GGA-PBE gives monoclinic LiNd2WO6 (No. 14) a V/N of 12.6 Å3/atom.